r²SCAN on HSE06 geometries predicts that the (Ti(Hf) + S(O)) complex in monoclinic hafnium(IV) oxide (charge +1, spin 1/2, on the O site with 3 Hf at a mean 2.08 Å, about C1 symmetry, nucleus: O with 3 Hf at 2.07 to 2.13 Å, 3.05 Å from the atom with the most spin) (remark: this charge is never the stable one) has a ¹⁷O NQCC of 1.67 MHz and a site spin magnetisation (Voronoi-cell integration) of 0.028 electrons.
r²SCAN on HSE06 geometries predicts that the (Zn(Al) + Mg(Al)) complex in corundum (aluminum(III) oxide) (charge -1, spin 1/2, about C1 symmetry, nucleus: O with 3 Al at 1.82 to 1.96 Å and 1 Mg at 2.09 Å, 2.73 Å from the atom with the most spin) (remark: HSE06, which gave the structure, may spread the hole too far; the sign means little, as η is near 1) has a ¹⁷O NQCC of -1.60 MHz.